Simulation summary

With SevenNet-l3i5 (machine-learned potential), we obtain for In4AsBi3 in R3m a K_0 of 40 GPa.
With DFT (PBEsol), we obtain for cubic HfZrNi4 in F-43m, #216 a lowest optical-branch frequency at the BZ center (negative for an imaginary mode) of 91.08 cm^-1.
Calculations on cubic ZnCu3 in Fm-3m, #225 with DFT (PBEsol) yield a lowest optical-branch frequency at the BZ center (negative for an imaginary mode) of 164.8 cm^-1.
Calculations on cubic Ca6HfO8 in Fm-3m, #225 with DFT (PBEsol) yield a maximum zone-centre vibrational frequency of the computational cell of 606.4 cm^-1.
With SG4, we obtain for TiVGe in P4/nmm an average volume per atom of 14.7 Å³ per atom.
With DFT (PBEsol), we obtain for tetragonal La2PdZnAs2O2 in P-4m2, #115 (+0.8% uniaxial strain parallel to [100]) an electronic density of states near the Fermi level (within about 0.2 eV) of 0.441 states/eV per atom, a strain energy of 0.285 meV atom⁻¹ and an axial stress under uniaxial loading (tensile positive) of 0.793 GPa.
Calculations on orthorhombic TaNbBi2O10 in Amm2, #38 with DFT (PBEsol) yield a CBM effective mass of 0.93 m0.
Calculations on VB3 in R-3m with TM yield an electronic density of states near the Fermi level (within about 0.2 eV) of 0.289 states/eV per atom.
Calculations on rhombohedral ReAgF6 in R-3, #148 with DFT (PBEsol) yield a lowest optical-branch frequency at the BZ center (negative for an imaginary mode) of 67.55 cm^-1.
With PET-OMAD-S (machine-learned potential), we obtain for tetragonal TiNbWAl in I4/mmm, #139 a transverse sound velocity v_t of the polycrystalline aggregate of 2.785 km/s and a Debye temperature (elastic) of 366.5 K.
Calculations on tetragonal LaPdMnGe2 in I-4m2, #119 (ε_biax = +1% in the (110) plane) with r2SCAN+rVV10 yield an average volume per atom of 19.5 Å³ per atom.
With HSE06+D3(BJ), we obtain for monoclinic SnTiTe4 in P2/m, #10 (under 1.5 GPa pressure) a computed band gap of 0.00 eV.
With LMBJ, we obtain for monoclinic MgSbSe2I in C2/m, #12 (+1.6% uniaxial strain parallel to [100]) a computed band gap of 1.72 eV.
With DFT (r2SCAN), we obtain for orthorhombic Zr8SeS3 in Imm2, #44 a ρ of 6.016 g/cc, an average nearest-neighbour interatomic distance of 2.674 Å, a cell length a of 3.460 Å, a length of lattice vector b of 24.04 Å, a c-axis length of 6.005 Å and an average distance from S to its 6 nearest neighbors of 2.668 Å.
Calculations on rhombohedral Cd3HgSTe3 in R3m, #160 with DFT (r2SCAN) (remark: doubtful: the gap is so narrow that the bands may be inverted) yield a hole effective mass m_h* harmonically averaged over directions of 0.095 m0.
With DFT (LDA), we obtain for monoclinic Ca2HfZrO6 in C2/m, #12 a formation energy of -3.73 eV/atom.